First-principles data

According to r²SCAN, a V_{O}⁰ center in Sc₄O₃S₃ (space group No. 155) (30-atom cell) has an avg. 1NN radial relaxation around the defect (+ outward, − inward) of 0.181 Å and a maximum host-atom displacement of 0.268 Å.